* α-cristobalite SiO2(101) surface with 4.9 single silanol groups per nm², band of the Mo-Cl stretch of Cl bonded to Mo (one mode per cell) at the reacting site after the step O-MoCl3(OH)* + H2O → O-MoCl2(OH)2* + HCl (earlier: MoCl5 binds at O-H and loses Cl as HCl, then H2O replaces the grafted group's Cl with OH, releasing HCl), cell area 1.6 nm²: rev-vdW-DF2 (remark: the product may have lower forms) mean bond distance of the stretching bonds 2.278 angstrom
* hydroxylated (-111) surface of monoclinic HfO2 with 2.3 terminal OH/nm² and 2.3 bridging OH/nm², band of the Hf-O stretch of O bonded to two Hf (one mode per cell) at the reacting site after the step O-H* + O-HfCl3* → (O)2HfCl2* + HCl (earlier: HfCl4 binds at O-H and loses Cl as HCl), cell area 1.3 nm²: rev-vdW-DF2 (remark: the product may have lower forms) mean bond distance of the stretching bonds 2.036 angstrom
* Al(111) (clean), band of the symmetric Si-C stretch of CH3 bonded to Si (one mode per cell) at the reacting site before the step SiMe3* → SiMe2* + Me* (earlier: SiMe3(NMe2) dissociates at its bond to NMe2), cell area 1.1 nm²: r²SCAN+rVV10 mean bond distance of the stretching bonds 1.889 angstrom, axial component of the bond's Cartesian interatomic force constant 13.1 eV/Å²
* β-Si3N4(0001) with NH2 and NH coverages of 6.0 and 6.0 nm⁻², band of the N-H stretch of weakly hydrogen-bonded NH2 bonded to Hf and Si (mixed with the antisymmetric N-H stretch of hydrogen-bonded NH2 bonded to Hf and Si; the higher in wavenumber of 2 such; one mode per cell) at the reacting site after the step N-H* + HfI4 → N-HfI3* + HI, cell area 1.5 nm²: GGA-PBEsol (remark: the product may have lower forms) mean bond distance of the stretching bonds 1.028 angstrom
* amorphous InGaZnO4 with 6.9 OH per nm², band of the O-H stretch of OH bonded to Ga (one mode per cell) at the reacting site before the step O-SnMe3* + H2O → O-SnMe2(OH)* + CH4 (earlier: SnMe4 binds at O-H and loses Me as CH4), 1.2 nm² cell: rev-vdW-DF2 (remark: one small patch, and a learned potential made the glass) mean bond distance of the stretching bonds 0.972 angstrom
* Rh(111) (clean), band of the symmetric Rh-C stretch of CH bonded to two C and Rh (mixed with the skeletal bend at CH bonded to two C and Rh; 2 modes per cell) at the reacting site before the step C5H5* + H* → CpH (earlier: CpH dissociates at a bond to H), cell area 1.0 nm²: rev-vdW-DF2 mean bond distance of the stretching bonds 2.194 angstrom
* otherwise H-saturated 2×1 Si0.5Ge0.5(001) surface, band of the antisymmetric Ge-H stretch of GeH3 bonded to Si (4 modes per cell) at the reacting site after the step Ge2H6(g) → GeH3* + GeH3* (at the two atoms of one dimer (bare Si and bare Si)), cell area 2.5 nm²: r²SCAN+rVV10 (remark: the product may have lower forms) mean bond distance of the stretching bonds 1.530 angstrom, axial component of the bond's Cartesian interatomic force constant 15.6 eV/Å²
* Mo(110) (clean), band of the N-C stretch of CH2 bonded to two Mo and N (mixed with the N-C stretch of CH3 bonded to N; one mode per cell) at the reacting site after the step NMe2* → MeN=CH2* + H* (earlier: NMe2 is adsorbed alone), cell area 1.1 nm²: GGA-PBEsol (remark: the product may have lower forms) mean bond distance of the stretching bonds 1.439 angstrom
* Ru(0001) (clean), band of the C-H stretch of CH bonded to two C and Ru (4 modes per cell) at the reacting site before the step C5H5* → C5H4* + H* (earlier: Cp is adsorbed alone), cell area 1.0 nm²: r²SCAN+rVV10 mean bond distance of the stretching bonds 1.085 angstrom, axial component of the bond's Cartesian interatomic force constant 32.6 eV/Å²
* bare GaN(10-10), band of the antisymmetric C-H stretch of CH3 bonded to Si (the 3rd highest in wavenumber of 3 such; 2 modes per cell) at the reacting site after the step SiMe3(NMe2) → SiMe3* + NMe2*, cell area 1.0 nm²: rev-vdW-DF2 (remark: the product may have lower forms) mean bond distance of the stretching bonds 1.108 angstrom
* hydrogen-terminated silicon (100)-(2×1) with one hydrogen atom at each end of every dimer, band of the O-C stretch of CH3 bonded to O (mixed with the Si-O stretch of O bonded to C and Si; 2 modes per cell) at the reacting site after the step Si-H* + SiPh(OMe)3 → Si-SiPh(OMe)2* + MeOH, cell area 1.2 nm²: GGA-PBEsol (remark: the product may have lower forms) mean bond distance of the stretching bonds 1.419 angstrom
* hydroxylated α-Al2O3(0001), with 15.3 bridging OH per nm², band of the O-H stretch of hydrogen-bonded OH bonded to two Al (one mode per cell) at the reacting site before the step O-H* + O-SiMe2(NMe2)* → (O)2SiMe2* + HNMe2 (earlier: SiMe2(NMe2)2 binds at O-H and loses NMe2 as HNMe2), 1.4 nm² cell: rev-vdW-DF2 mean bond distance of the stretching bonds 1.003 angstrom
* hydroxylated h-La2O3(0001) slab carrying 10.0 OH groups per nm², band of the O-H stretch of OH bonded to three La (the lower in wavenumber of 2 such; one mode per cell) at the reacting site before the step O-H* + MoO2Cl2 → O-MoO2Cl* + HCl, cell area 1.2 nm²: r²SCAN+rVV10 (remark: one of several forms of this termination) mean bond distance of the stretching bonds 0.964 angstrom, axial component of the bond's Cartesian interatomic force constant 48.8 eV/Å²
* fluorinated monoclinic ZrO2(-111), with 18.0 F per nm², band of the Zr-F stretch of F bonded to two Zr (mixed with the antisymmetric Zr-F stretch of F bonded to three Zr; the lower in wavenumber of 2 such; 3 modes per cell), cell area 1.3 nm²: GGA-PBEsol mean bond distance of the stretching bonds 2.073 angstrom
* hydroxylated MgO(111) with 13.1 bridging OH groups per nm², band of the antisymmetric N-C stretch of CH3 bonded to N (3 modes per cell) at the reacting site after the step O-H* + Hf(NMe2)4 → O-Hf(NMe2)3* + HNMe2, cell area 0.9 nm²: rev-vdW-DF2 (remark: the product may have lower forms) mean bond distance of the stretching bonds 1.451 angstrom
* (0001) face of 4H-SiC with each surface silicon capped by a single OH group, band of the Si-O stretch of OH bonded to Si (3 modes per cell) at the reacting site before the step O-H* + SiMe3(NMe2) → O-SiMe3* + HNMe2, cell area 1.0 nm²: GGA-PBEsol (remark: an idealized termination) mean bond distance of the stretching bonds 1.665 angstrom